Calculated properties

Crystal, Space group, Functional, Remark, Result
Si2 Sr1 Ti1, Pmc21, PET-OMAD-S (machine-learned potential), -, bulk modulus 61 GPa
Ge2 Pd1 Pt1, Pmc21, MACE-MPA-0 (machine-learned potential), without LO-TO splitting, highest zone-center phonon frequency 213 cm-1